[one-shot HSE06 on r²SCAN+rVV10 orbitals and geometries] m-HfO₂ (100) slab in vacuum (P21/c, 6 cation layers), with 3 H2O taken up on each face per 27 Å² cell (remark: not checked against measurements; some molecules are loosely bound and turn easily; sensitive to the arrangement of H; the k-mesh can miss a band edge): IP (surface with the higher vacuum level) = 8.50 eV, ionisation energy on the lower-vacuum-level side = 7.26 eV, electron affinity referenced to the higher of the slab's two vacuum levels = 2.54 eV, E_vac − E_CBM on the side where the vacuum level is lower = 1.31 eV, calculated band gap (counting any surface states) = 5.96 eV
[r²SCAN+rVV10] free-standing Hf₀.₅Zr₀.₅O₂ slab (parent phase: polar orthorhombic Pca21, orientation: (001), cation layers: 6), polar axis c, Hf and Zr in alternate planes, 1×2 cell, with 1 × (F⁻ added on the positive face and O replaced by F on the negative face) per 53 Å² cell (remark: the same calculation in HSE06 missed its lab check; the k-mesh can miss a band edge): bulk-referenced IP on the positive side of the polarization = 8.08 eV, IE from the bulk valence band edge (P⁻ face) = 8.18 eV
[r²SCAN+rVV10] a free-standing (011) film of 8 cation layers cut from monoclinic (P21/c) ZrO2, with 3 HCl taken up on each face per 38 Å² cell (remark: the same calculation in HSE06 missed its lab check; sensitive to the arrangement of H; the k-mesh can miss a band edge): ionization energy (IE) from the bulk VBM to the mean vacuum level of the two faces = 8.02 eV